DFT results

HSE06 predicts that cesium protactinium osmium oxide (CsPaOsO6) (Imma) has a computed energy band gap of 0.8 eV. HSE06 predicts that MgIn2Sn2 (P4/mbm) has a computed energy band gap of 0.0 eV. HSE06 predicts that Cu2HfSe3 (C2/m) has a computed energy band gap of 1.3 eV. HSE06 gives BaSb(PO4)2 (P-3) a computed energy band gap of 1.2 eV. HSE06 predicts that calcium nickel ruthenium oxide (CaNi2RuO6) (R3) has a computed energy band gap of 1.8 eV. HSE06 predicts that Ni4Pd5Pt2 (C2/m) has a computed energy band gap of 0.0 eV. HSE06 predicts that strontium magnesium arsenide (Sr2MgAs2) (Ibam) has a computed energy band gap of 1.9 eV. HSE06 predicts that cesium zinc iodide (CsZnI3) (Cmc21) has a computed energy band gap of 4.1 eV. r²SCAN predicts that intermetallic Zr6Fe2Pd (Immm) has a computed energy band gap of 0.0 eV. HSE06 predicts that yttrium gold tin telluride (YAuSnTe3) (Pnma) has a computed energy band gap of 1.1 eV. HSE06 predicts that cesium potassium bismuth bromide (CsK2Bi2Br9) (P321) has a computed energy band gap of 3.1 eV. HSE06 predicts that silver copper gallium selenide (AgCu2GaSe4) (Pmn21) has a computed energy band gap of 0.0 eV. r²SCAN gives Cs2BiWO4(PO4) (Ibca) a computed energy band gap of 4.4 eV. r²SCAN+rVV10 gives PaBr2Cl (Imm2) a computed energy band gap of 0.7 eV. r²SCAN gives strontium tin boride (SrSnB12) (Fm-3m) a computed energy band gap of 0.5 eV. HSE06 gives cesium bismuth oxide (Cs3BiO4) (Imm2) a computed energy band gap of 3.6 eV.